DFT results

With r²SCAN+rVV10, we obtain for an N atom (in C8H20N2Si; bonded to 2 C and Si, and to Ir of the surface) of reacted SiH2(NEt2)2 (split into C8H20N2Si (on Ir) and 2 × H (on Ir)) on bare Ir(111) (coverage 0.63 per nm²) (remark: other products may be lower) a shortest bond length N-C of 1.49 Å, a longest bond length N-C of 1.50 Å, a bond length N-Si of 1.82 Å, a bond length N-Ir (to the surface) of 2.27 Å and a height above the adsorbate-free surface's top heavy atom of 2.4 Å.